Within r2SCAN+rVV10, Se incorporated on the C sublattice in Cr4AuGaC2 [P-6m2, No. 187] (1 out of 8) is found to have a spin polarisation near the Fermi level of 21.16 %, a net magnetic moment of the simulation cell (spin only) of 29.36 μ_B and a maximum atom-resolved spin moment of 2.820 μ_B. Within r2SCAN, a (11-20)-oriented Pd2NiAu surface [R-3m, No. 166] (thickness t = 9.6 Å) (remark: doubtful) is found to have a spin polarisation near the Fermi level of -50.66 %. As incorporated on the Te sublattice (next to 2 Mn and 1 Ti) in a sheet of Ti2MnTe6 (1 out of 18) was studied in r2SCAN (remark: doubtful), where its spin polarisation near the Fermi level equals 32.92 % and its net magnetic moment of the simulation cell (spin only) equals 9.537 μ_B. Within r2SCAN, a (001)-oriented Y2FeC2 surface [C2/m, No. 12] (thickness t = 11.3 Å) (remark: doubtful) is found to have a spin polarisation near the Fermi level of 4.60 %. Within r2SCAN+D3(BJ), an isolated sheet of VTe5 [Cmcm, No. 63] (2-layer) (remark: doubtful) is found to have a spin polarisation near the Fermi level of 53.32 %. Within r2SCAN+D3(BJ), a sheet of VSe5 [Cmcm] (2 layers) is found to have a spin polarisation near the Fermi level of 36.89 % and a maximum atom-resolved spin moment of 1.291 μ_B. Within BLYP, a (100)-oriented Co2PdNi surface [I-4m2, No. 119] (thickness t = 3.6 Å) (remark: doubtful) is found to have a spin polarisation near the Fermi level of -75.33 %. A thin film exposing the (110) face of Co3Pt2Al (t_film ≈ 8 Å, surface ∥ parent {110}_tet, Mn replacing the outermost Al) was studied in PBEsol, where its spin polarisation near the Fermi level equals -57.54 % and its maximum atom-resolved spin moment equals 3.242 μ_B. Within r2SCAN, a neutral Pd-on-Au antisite (site 2 of 5) in VPd3Au12 [P4/mmm] (32-atom cell) is found to have a spin polarisation near the Fermi level of 21.54 %, a net magnetic moment of the simulation cell (spin only) of 5.663 μ_B and a maximum atom-resolved spin moment of 2.607 μ_B. In substituting for Au in CrPd9Au2 [P4/mmm] (1 in 4) was studied in AM05 (remark: not the ground state), where its spin polarisation near the Fermi level equals 21.66 % and its maximum atom-resolved spin moment equals 3.031 μ_B. Within r2SCAN, Se incorporated on the S sublattice (3-fold site) in cubic Mo4GaS8 (x_Se = 3.12%) is found to have a spin polarisation near the Fermi level of -25.21 %, a net magnetic moment of the simulation cell (spin only) of 3.999 μ_B and a maximum atom-resolved spin moment of 0.222 μ_B. Within PBEsol, Ge incorporated on the Al sublattice in inverse Heusler Fe2CoAl (1 out of 8) (remark: doubtful: the average over energy may be far from the value at the Fermi level itself, and can even change the other way) is found to have a spin polarisation near the Fermi level of -3.60 %. Within r2SCAN+D3(BJ), Nb substituting for Ta in Ta2WVS8 [P-6m2] (1 in 6) (remark: doubtful) is found to have a spin polarisation near the Fermi level of -22.04 % and a net magnetic moment of the simulation cell (spin only) of 6.441 μ_B. Within HSE06, a (110)-oriented TiVZn4 surface [P4/mmm, No. 123] (thickness t = 3.8 Å) is found to have a spin polarisation near the Fermi level of -44.56 % and a maximum atom-resolved spin moment of 1.597 μ_B. a (110)-oriented FeCoNi4 surface [Pmm2, No. 25] (thickness t = 4.0 Å) was studied in HISS (remark: doubtful), where its spin polarisation near the Fermi level equals 11.03 %. Within r2SCAN, a neutral O-site vacancy in A-site-ordered perovskite AgCu3V4O12 (cell size N_atoms = 40) is found to have a spin polarisation near the Fermi level of 93.45 %, a net magnetic moment of the simulation cell (spin only) of 2 μ_B and a maximum atom-resolved spin moment of 0.771 μ_B.